- monoclinic Sr2CeBiO6 in P2_1/c: r2SCAN net magnetic moment μ 0.00 μB per atom
- CoPd in Pmma: r2SCAN R(450 nm) 61 %, R(550 nm) 64 %, R(633 nm) 67 %, R(650 nm) 66 %
- monoclinic FeVTe3 in P2_1/m: r2SCAN+rVV10 average QTAIM charge of Fe 0.47 e, average QTAIM charge of V 1.12 e, average QTAIM charge of Te -0.53 e
- tetragonal W3MnIr4 in I4/mmm: r2SCAN Drude plasma energy ħΩ_p 4.26 eV, rms Fermi velocity ⟨v_F²⟩^(1/2) 4.64 ×10⁵ m/s, ρλ 14.5 ×10⁻¹⁶ Ω m², minimum plasma energy ħω_p 3.30 eV, ħω_p (max) 4.66 eV, electrical resistivity times electron mean free path (ρ·λ) for transport along the best axis 12.2 ×10⁻¹⁶ Ω m²
- monoclinic Na7Ga2P5 in P2_1/m: HSE06 calculated energy gap 1.48 eV
- RbGe in I41/acd: HSE06 calculated energy gap 1.49 eV
- trigonal TlSrPuCl6 in P-31c: r2SCAN+rVV10 first-neighbor distance r(Pu–Cl) 2.73 Å, first-neighbor distance r(Sr–Cl) 2.89 Å, first-neighbor distance r(Tl–Cl) 3.17 Å
- monoclinic Cs3U2O6(PO4) in C2/c: r2SCAN conduction-band effective mass 46.00 m_e
- rhombohedral YScSe2 in R-3m: r2SCAN optical dielectric constant (real part, 633 nm) -4.4, optical dielectric constant (imaginary part, 633 nm) 2.6
- rhombohedral Ba2SbAt in R-3m, recoil-free γ-ray resonance absorption by antimony-121: r2SCAN+rVV10 Sb isomer shift relative to InSb 1.15 mm/s, signed quadrupole coupling constant (QCC) of Sb -1.99 mm/s, main component Vzz of the EFG tensor at Sb 4.55 ×10²¹ V/m², electric field gradient asymmetry η at the antimony nucleus 0.00
- BiCoRhO6 in P312: r2SCAN+U incompressibility 122 GPa
- SrMg2ZnIn4 in R-3m: r2SCAN average QTAIM charge of Sr 1.35 e, average QTAIM charge of Mg 1.37 e, average QTAIM charge of Zn -0.15 e, average QTAIM charge of In -0.98 e